Formula  Space group  Method  ΔE_f [eV/atom]
trigonal YCuSe2  P3m1, no. 156  r2SCAN meta-GGA  -1.4